crystal	space group	functional	result
Ni5SnP	P4/mmm	r2SCAN meta-GGA	V/N 12.1 Å³ per atom
Hf4Al11Si	Pmmm	r2SCAN meta-GGA	product of resistivity and electron mean free path along the least favourable axis 28.2 ×10⁻¹⁶ Ω m²
La2NiPtN	P21/m	r2SCAN meta-GGA	computed band gap with SOC 0.00 eV
Cr2PaSe6	C2/m	HSE06 hybrid DFT	computed bandgap energy 0.00 eV